Computed values

Within r²SCAN+rVV10 shifted to the HSE06 gap, FrHoCdSe3 (space group Cmcm) is found to have a refractive index n_a at 589 nm of 2.50, a refractive index at 589 nm for light polarized along b of 2.38 and a c-axis refractive index at 589 nm of 2.54.
rhombohedral Mg2InVO6 (space group R3, rhombohedral) was studied in r²SCAN shifted to the HSE06 gap, where its ordinary-ray index of refraction at a wavelength of 589 nm equals 2.35 and its c-axis refractive index at 589 nm equals 2.23.
C7H6O4S (space group P21/c) was studied in r²SCAN+rVV10 shifted to the HSE06 gap, where its principal index of refraction at λ = 589 nm with vibration direction 24° from c equals 1.54, its refractive index at 589 nm for light polarized along b equals 1.96 and its n(589 nm) at 31° from the a axis equals 2.09.
Within r²SCAN shifted to the HSE06 gap, PrWN3 (space group R3c) is found to have an ordinary-ray index of refraction at a wavelength of 589 nm of 3.90 and a c-axis refractive index at 589 nm of 3.35.
Within r²SCAN+rVV10 shifted to the HSE06 gap, tetragonal Na2MnGe2Se6 (space group I4/mcm, tetragonal) is found to have an ordinary-ray index of refraction at a wavelength of 589 nm of 2.55 and a c-axis refractive index at 589 nm of 2.89.
Within r²SCAN+rVV10 shifted to the HSE06 gap, monoclinic C4H20MnN4Te2 (space group C2/c, monoclinic) is found to have a refractive index at 589 nm for light polarized along b of 1.86, a principal index of refraction at λ = 589 nm with vibration direction 47° from c of 1.91 and a n(589 nm) at 27° from the a axis of 2.05.
Within r²SCAN+rVV10 shifted to the HSE06 gap, triclinic C34H32N4O8Zn2 (space group P-1, triclinic) is found to have a principal index of refraction at λ = 589 nm with vibration direction 23° from c of 1.63, a refractive index at 589 nm in a direction 21° from the b axis of 1.80 and a n(589 nm) for E ⊥ bc of 1.86.
Within r²SCAN shifted to the HSE06 gap, AgFeS2 (space group I-42d) is found to have an ordinary-ray index of refraction at a wavelength of 589 nm of 4.14 and a c-axis refractive index at 589 nm of 4.37.
Within r²SCAN shifted to the HSE06 gap, rhombohedral Tl2HfW3O12 (space group R-3m, rhombohedral) is found to have an ordinary-ray index of refraction at a wavelength of 589 nm of 2.33 and a c-axis refractive index at 589 nm of 2.37.
trigonal Rb3AgMo2O8 (space group P-3m1, trigonal) was studied in r²SCAN shifted to the HSE06 gap, where its ordinary-ray index of refraction at a wavelength of 589 nm equals 1.87 and its c-axis refractive index at 589 nm equals 1.89.
Within r²SCAN shifted to the HSE06 gap, rhombohedral AgSc(SeO4)2 (space group R-3, rhombohedral) is found to have an ordinary-ray index of refraction at a wavelength of 589 nm of 1.85 and a c-axis refractive index at 589 nm of 1.86.
Within r²SCAN shifted to the HSE06 gap, tetragonal RbLaGe(CN2)4 (space group I-4, tetragonal) is found to have an ordinary-ray index of refraction at a wavelength of 589 nm of 1.91 and a c-axis refractive index at 589 nm of 1.66.
Within r²SCAN shifted to the HSE06 gap, rhombohedral Sc6RhO12 (space group R-3, rhombohedral) is found to have an ordinary-ray index of refraction at a wavelength of 589 nm of 2.55 and a c-axis refractive index at 589 nm of 2.19.
Within r²SCAN+rVV10 shifted to the HSE06 gap, monoclinic Cu(C4H4N2)(SCN) (space group P2_1, monoclinic) is found to have a n (λ = 589 nm, E nearly ⊥ bc) of 1.78, a principal index of refraction at λ = 589 nm with vibration direction 7° from c of 2.07 and a refractive index at 589 nm for light polarized along b of 2.39.
Within r²SCAN+rVV10 shifted to the HSE06 gap, tetragonal MgGa2Se4 (magnesium gallium selenide) (space group P-42m, tetragonal) is found to have an ordinary-ray index of refraction at a wavelength of 589 nm of 2.64 and a c-axis refractive index at 589 nm of 2.61.
In experiments on Na5NdW4O16 (I41/a), the refractive index is 1.75 (tetragonal). Na5NdW4O16 (space group I41/a) was studied in r²SCAN shifted to the HSE06 gap, where its ordinary-ray index of refraction at a wavelength of 589 nm equals 1.85 and its c-axis refractive index at 589 nm equals 1.86.